Simulation summary

triclinic Lu15MgTi7SbO40 (space group P1, No. 1), compare: mixture
functional: PBEsol against the same mixture relaxed again
PBEsol decomposition energy ΔE_decomp (compound minus competing-phase mixture): 69 meV atom⁻¹

rhombohedral Lu15In4HfN20 (space group R3m, No. 160), compare: mixture
functional: PBEsol against the same mixture relaxed again
PBEsol decomposition energy ΔE_decomp (compound minus competing-phase mixture): 37 meV atom⁻¹

cubic RaZn7Sc16O32 (space group P-43m, No. 215), compare: mixture
functional: PBEsol against the same mixture relaxed again
PBEsol decomposition energy ΔE_decomp (compound minus competing-phase mixture): 58 meV atom⁻¹

monoclinic TmTi31C32 (space group C2/m, No. 12), compare: mixture
functional: PBEsol against the same mixture relaxed again
PBEsol decomposition energy ΔE_decomp (compound minus competing-phase mixture): 24 meV atom⁻¹

trigonal Ta3In2C2 (space group P-3m1, No. 164), compare: mixture
functional: PBEsol against the same mixture relaxed again
PBEsol decomposition energy ΔE_decomp (compound minus competing-phase mixture): 32 meV atom⁻¹

orthorhombic Mo3Ge2Si4 (space group Fmmm, No. 69), compare: mixture
functional: PBEsol against the same mixture relaxed again
PBEsol decomposition energy ΔE_decomp (compound minus competing-phase mixture): 14 meV atom⁻¹